Simulation summary

gas-phase reaction SiF3(StBu) → SiF3 + StBu by ωB97M-V//PBE0-D3(BJ) (remark: not checked against measurements) => DH_298 (bond dissociation enthalpy) 401.9 kJ/mol, Gibbs energy change on reaction at 298 K and 1 bar 349 kJ/mol, Gibbs energy change on reaction at 500 K and 1 bar 311 kJ/mol, Gibbs energy change on reaction at 700 K and 1 bar 273 kJ/mol
gaseous AlCl(NH2)2, name: diamidochloroaluminium by binary-encounter-Bethe (BEB) theory on Hartree-Fock orbitals with an ωB97M-V threshold (remark: not checked against measurements) => σ<sub>max</sub> (total electron-impact ionization) 10.8 Å², peak position of the electron-impact ionization cross section 72 eV
w-Al<sub>0.67</sub>Sc<sub>0.33</sub>N with 12.5% Ge and 4.17% compensating vacancies on the cation sublattice, stress-free, one Al<sub>24</sub>Sc<sub>16</sub>Ge<sub>6</sub>N<sub>48</sub> SQS, homogeneous ferroelectric reversal along the path through the layered-hexagonal nonpolar reference by DFT-r2SCAN (remark: not checked against measurements) => ferroelectric switching energy barrier 122.8 meV per formula unit, energy difference between the reversed and initial states at fixed dopant positions 0.6 meV per formula unit, half the switched polarization along c 108.5 μC/cm2
gas-phase dissociative electron attachment e⁻ + Zn(OEt) → Zn + OEt⁻ by B2GP-PLYP-D3(BJ)//ωB97X-D3(BJ) (remark: not checked against measurements) => thermochemical onset at 0 K -0.40 eV
H at the Σ11 [1-10] symmetric tilt grain boundary with (113) boundary plane in fcc Ir, interstitial, 2.72 solute atoms/nm² by DFT-r2SCAN => nearest-neighbour H–Ir spacing (minimum) 1.76 Å, Bader charge of the H solute -0.08 e, GB expansion along the plane normal, referenced to the clean GB 0.05 Å
amorphous In-Ga-Zn oxide (In:Ga:Zn = 3:2:1), O atom (bonded to 2 In, 1 Ga and 1 Zn at 1.91 to 2.18 Å), defect-free, quenched sample 2 by LAK on r²SCAN geometries (remark: such values missed their lab check; a learned potential made the glass) => nuclear quadrupole coupling constant C_Q of ¹⁷O -2.10 MHz
non-polar orthorhombic (Pbcn) HfO2 with Y on 6.25% of the cation sites, Sc on 6.25% of the cation sites and compensating vacancies on 3.12% of the O sites, stress-free, one quasi-random Hf28Y2Sc2O62 cell by r²SCAN+rVV10 => cell volume normalised by the number of cation sites 36.32 Å3
SiMe3(NEt2) adsorbed on Ru(0001), with a quarter layer of O in hcp hollows (2×2), coverage 0.99 per nm², intact by r²SCAN+rVV10 => minimum H-Ru distance between adsorbate H and surface Ru 2.03 Å, largest Δd(C-H) on adsorption 0.028 Å, largest Δd(Si-C) on adsorption 0.019 Å, largest Δd(Si-N) on adsorption 0.013 Å